{"formula": "Ti₆Al₇", "sg": "R3̄m", "xc": "DFT-r2SCAN", "volume [Å³/atom]": 16}